{"formula": "hydroxylated rutile SnO2(110), with 4.7 terminal OH and 4.7 bridging OH per nm²", "case": "etch step *Sn + *OH + HBr(g) → *Sn-Br + H2O(g) (HBr turning OH into H2O), 1.29 nm² supercell", "xc": "r2SCAN+rVV10", "remark": "sensitive to the slab's thickness; the saddle covers only a later part of the step", "Sn-Br distance at the transition state (a bond that the reaction forms) [Å]": 3.20, "O-H distance at the transition state (a bond that the reaction forms) [Å]": 0.99, "Br-H distance at the transition state (a bond that the reaction breaks) [Å]": 2.05, "O-Sn distance at the transition state (a bond that the reaction breaks) [Å]": 2.71}